First-principles data

| compound | symmetry | system | theory | result |
|---|---|---|---|---|
| PtAu | Fd-3m, no. 227 | - | EAM (force field) | volume 17.1 Å³ per atom |
| Ba3SrO2Br4 | Cm, no. 8 | - | GGA-PBE | mean electron effective mass 0.37 electron masses |
| Cr3V3C4 | P-3m1 | at 5 GPa | GGA-PBEsol | volume 9.6 Å³ per atom |
| Nb3Mo3C4 | P4mm, no. 99 | - | r²SCAN | volume 12.3 Å³ per atom |